According to PET-OMat-S (machine-learned potential), Pb5Sn3Cu4 in P-43m, no. 215 has a shear modulus (VRH average) of 16.60 GPa, a polycrystalline Young's modulus (Hill) of 44.98 GPa, a highest Gamma-point phonon wavenumber of the calculated cell of 127.2 cm⁻¹, a CuSn2–CuPb2 mixing energy (Fm-3m endmembers as reference) of 9.238 meV per atom, a Poisson's ratio (Hill) of 0.355 and a longitudinal acoustic velocity (polycrystalline average) of 2.822 km s⁻¹.
According to HISS, the MgBaO2(010) surface in Pnma, no. 62 (5.2 Å film) has a calculated smallest direct gap of 3.749 eV.
According to r2SCAN+D4, Al4Ca in I4/mmm, no. 139 has a N(E) within ~0.2 eV of EF of 0.270 states/eV per atom.
According to OFR2, a (001)-cut slab of Ge3Te4 (about 12 Å thick, with S for the outermost Te) has an E_vac − EF of 5.11 eV.
At the PET-OMat-S (machine-learned potential) level, Ni2TiSi3 in I4/mmm, no. 139 shows a B0 of 152 GPa.
At the rMS-RPBEl level, a substitutional indium impurity at the silicon site in Hf3Si2 in P4/mbm, no. 127 (1 in 12) (remark: doubtful: it includes the strain energy of another functional's geometry) shows a ΔE_sub of 2.09 eV.
At the r2SCAN meta-GGA level, a substitutional bismuth impurity at the tellurium site (site 3 of 7) in Zn2Hg4CdTe7 in Imm2, no. 44 (1 in 14) shows a length of lattice vector a of 4.501 angstrom, a unit cell dimension b of 4.510 angstrom, a lattice constant c of 46.14 angstrom, an average nearest-neighbor distance at the 4-coordinate dopant site of 2.848 angstrom and a relative variation of the volume per atom of 0.270 %.
According to r2SCAN+D4, a neutral hydrogen interstitial defect in Ga4InCuSe8 in P-42m, no. 111 (28-atom cell, from the pure elements) has an E_f of 1.59 eV.
At the WC level, a (100)-cut slab of RuTi2Si2 (about 9 Å thick (on the ordered crystal's own axes), with Ta for the outermost Ti) shows a N(E) within ~0.2 eV of EF of 0.511 states/eV per atom.
At the optPBE-vdW level, a substitutional arsenic impurity at the silicon site in IrSrSi in P2_13, no. 198 (1 in 8) (remark: doubtful: it includes the strain energy of another functional's geometry) shows a ΔE_sub of -0.26 eV.
According to SOGGA, a substitutional scandium impurity at the niobium site (next to 2 Al, 6 Mo and 6 Nb) in AlMo5Nb6 in C2/m, no. 12 (1 in 12) has a N(E) within ~0.4 eV of EF of 0.700 states/eV per atom.
At the HSE06 hybrid DFT level, Al3Ga2PAs4 in Imm2, no. 44 shows a calculated largest gap near EF of 2.090 eV and a calculated energy gap between occupied and unoccupied states of 2.090 eV.